{"formula": "molybdenum vanadium sulfide MoVS₄", "case": "Va_{S}× center (next to 2 Mo and 1 V) in a sheet, supercell of 36 atoms", "xc": "DFT (PBEsol)", "work function φ [eV]": 5.76}
{"formula": "C2 Hf3 Nb1 Si2(112̄0)", "sg": "P3m1", "case": "6.4 Å slab", "xc": "DFT (PBEsol)", "surface energy γ [J m⁻²]": 2.47}
{"formula": "Y-Pt-Ag-In compound Y₃Pt₂AgIn₃", "sg": "P31m", "xc": "r2SCAN-L", "average DOS within approximately ±0.4 eV of the Fermi level [states/eV per atom]": 0.498}
{"formula": "pyrite-type magnesium peroxide", "case": "In_{Mg} center, 25% In-doped", "xc": "LAK", "net spin magnetisation per cell [μB]": 1, "largest atomic spin magnetic moment [μB]": 0.450}
{"formula": "gadolinium zirconate pyrochlore", "case": "F_{O} center (next to 2 Zr), 1 of 28 replaced", "xc": "HSE06 hybrid DFT", "calculated widest DOS gap near the Fermi level E_F [eV]": 2.892, "calculated occupied-unoccupied gap [eV]": 1.403, "net spin magnetisation per cell [μB]": 55, "largest atomic spin magnetic moment [μB]": 6.934}
{"formula": "yttrium carbide Y₃C", "sg": "R3̄m", "case": "(112̄0)-oriented surface, 8.9 Å slab", "xc": "HSE06 hybrid DFT", "calculated bandgap [eV]": 0.00}
{"formula": "lanthanum cobalt silicide La₂Co₂Si", "sg": "R3̄m", "case": "Al_{Co} center, 1 of 14 replaced", "xc": "DFT (PBEsol)", "average DOS within approximately ±0.4 eV of the Fermi level [states/eV per atom]": 1.029}
{"formula": "MnB", "sg": "Cmcm", "case": "(001) surface, 8.8 Å film", "xc": "r2SCAN meta-GGA", "average DOS within approximately ±0.2 eV of the Fermi level [states/eV per atom]": 0.343, "spin polarization near the Fermi level [%]": -3.74, "largest atomic spin magnetic moment [μB]": 3.134}
{"formula": "thallium indium iodide Tl₃In₂I₅", "sg": "C2/m", "case": "(110)-oriented surface, 9.2 Å slab", "xc": "HSE06 hybrid DFT", "calculated smallest direct gap [eV]": 2.813}
{"formula": "Hf-Mn-Ir compound Hf₂MnIr", "sg": "P4/mmm", "case": "(110)-oriented surface, 6.7 Å slab", "xc": "r2SCAN meta-GGA", "average DOS within approximately ±0.2 eV of the Fermi level [states/eV per atom]": 0.709, "spin polarization near the Fermi level [%]": -37.97, "largest atomic spin magnetic moment [μB]": 3.531}
{"formula": "palladium zinc arsenide Pd₁₄ZnAs", "sg": "Amm2", "case": "Ag_{Pd} center (site 1 of 7), 1 of 28 replaced", "xc": "SCAN+rVV10", "remark": "doubtful: it includes the strain energy of another functional's geometry", "substitution energy E_sub [eV]": -0.19}
{"formula": "NiAs-type titanium monoselenide", "case": "vanadium replacing Ti, 1 of 18 replaced", "xc": "r2SCAN+SOC", "average DOS within approximately ±0.4 eV of the Fermi level [states/eV per atom]": 0.690}
{"formula": "cerium silver arsenide CeAgAs₂", "sg": "P4/nmm", "xc": "DFT-LDA", "remark": "doubtful: it includes the strain energy of another functional's geometry", "formation energy per atom [eV per atom]": -0.78}
{"formula": "V-Cr-Co compound V₄CrCo", "sg": "P4/mmm", "case": "(110)-oriented surface, 8.2 Å slab", "xc": "DFT (PBEsol)", "surface energy γ [J m⁻²]": 2.94}
{"formula": "Se6 Ta1 Te2 W3", "sg": "P6̄m2", "xc": "r2SCAN+SOC", "average DOS within approximately ±0.4 eV of the Fermi level [states/eV per atom]": 0.204}
{"formula": "Mg-Y-Pd-Al compound MgY₂Pd₃Al₄", "sg": "P4̄m2", "case": "Cu_{Pd} center (8-fold site), 1 of 12 replaced", "xc": "r2SCAN meta-GGA", "substitution energy E_sub [eV]": 1.47}
{"formula": "molybdenum nitride Mo₂N₃", "sg": "Cm", "case": "(010)-oriented surface, 4.3 Å slab", "xc": "PBEsol+DMFT", "calculated bandgap [eV]": 0.00}
{"formula": "barium silver nitride Ba₄Ag₂N", "case": "thin (010)-oriented layer, film thickness ~12 Å, plane indexed on the ordered lattice, Pb replacing the outermost Ba atoms", "xc": "GAM", "average DOS within approximately ±0.2 eV of the Fermi level [states/eV per atom]": 0.657}
{"formula": "Ca-Pt compound Ca₄Pt₃", "sg": "R3̄m", "case": "(101̄1)-oriented surface, 8.3 Å slab", "xc": "r2SCAN+SOC", "work function φ [eV]": 2.42}
{"formula": "Ir7SbSi10", "sg": "Cm", "case": "close pair", "xc": "r2SCAN meta-GGA", "lattice parameter along the a axis [Å]": 12.04, "unit cell dimension b [Å]": 7.505, "unit-cell edge length c [Å]": 12.76, "shortest Sb–Sb distance [Å]": 2.909}
{"formula": "Al1 N1 O2 Zn2(100)", "sg": "Cmc2₁", "case": "14.2 Å slab", "xc": "PBEsol+D3(BJ)", "E_vac − E_CBM [eV]": 3.81}
{"formula": "strontium copper sulfide SrCuS₂", "sg": "Cmcm", "case": "(001)-oriented surface, 6.8 Å slab", "xc": "HSE06 hybrid DFT", "calculated bandgap [eV]": 0.00}
{"formula": "Co-Pd-Ni compound Co₂PdNi₄", "sg": "R3m", "xc": "SevenNet-l3i5 (machine-learned potential)", "formation energy per atom [eV per atom]": 0.04}
{"formula": "Br4 I2 Pd1 Rb2", "sg": "I4/mmm", "xc": "PBEsol+DMFT", "largest persistent d-electron local moment in the paramagnet [μB]": 0.000, "largest equal-time local magnetic moment of any d shell [μB]": 0.870}